DFT results

## BaZrO3 (perovskite, 8 f.u.) with N-for-O substitution (×2) and O vacancy (×1), most stable configuration found, fully relaxed, Pm symmetry, pseudocubic a ≤ b ≤ c, clamped single-domain values at 0 K
PBEsol results
remark: the same calculation in r2SCAN+rVV10 missed its lab check; a very soft mode makes the permittivity uncertain along one axis; functionals disagree on whether it's polar; the cell is polar, so this may be a frozen ferroelectric's response; its symmetry isn't settled
lowest principal value of the static dielectric constant κ: 47.2
middle principal value of the diagonalised static permittivity tensor: 51.4
lower bound on the highest principal static permittivity: 48

## a (001) superlattice of perovskite SrTiO3 and CaTiO3, 1 and 3 cation planes in turn, stress-free, space group Pmc21, pseudocubic axes a ≤ b, single domain at 0 K and fixed strain
PBEsol results
remark: the same calculation in r2SCAN+rVV10 missed its lab check; a very soft mode makes the permittivity uncertain normal to the layers; functionals disagree over twofold along one direction; omits the quantum motion that keeps real SrTiO3 non-polar
lowest principal value of the static dielectric constant κ: 159
middle principal value of the diagonalised static permittivity tensor: 267
static relative permittivity εr (maximum principal value): 510

## perovskite-type SrHfO3 in which sodium replaces 1 of the strontium atoms and fluorine replaces 1 of the oxygen atoms in 8 formula units, most stable configuration found, fully relaxed, Pm symmetry, pseudocubic a ≤ b ≤ c, clamped single-domain values at 0 K
LDA results
remark: the same calculation in r2SCAN+rVV10 missed its lab check
lowest principal value of the static dielectric constant κ: 24.1
middle principal value of the diagonalised static permittivity tensor: 26.5
static relative permittivity εr (maximum principal value): 29.1

## perovskite SrHfO3 with 1 La for Sr and 1 Na for Sr in 8 formula units, lowest arrangement found, stress-free, space group Pm, pseudocubic axes a ≤ b ≤ c, single domain at 0 K and fixed strain
PBEsol results
remark: the same calculation in r2SCAN+rVV10 missed its lab check
lowest principal value of the static dielectric constant κ: 27.3
middle principal value of the diagonalised static permittivity tensor: 29.8
static relative permittivity εr (maximum principal value): 32.8

## a (111) superlattice of perovskite SrTiO3 and BaZrO3, 1 and 1 cation planes in turn, stress-free, space group I-4, pseudocubic axes a ≤ b ≤ c, single domain at 0 K and fixed strain
r2SCAN+rVV10 with PBEsol's Born charges and ε∞ results
remark: this method missed its lab check; a very soft mode makes the permittivity uncertain normal to the layers; its symmetry isn't settled; omits the quantum motion that keeps real SrTiO3 non-polar
lowest principal value of the static dielectric constant κ: 82.0
middle principal value of the diagonalised static permittivity tensor: 156
static relative permittivity εr (maximum principal value): 156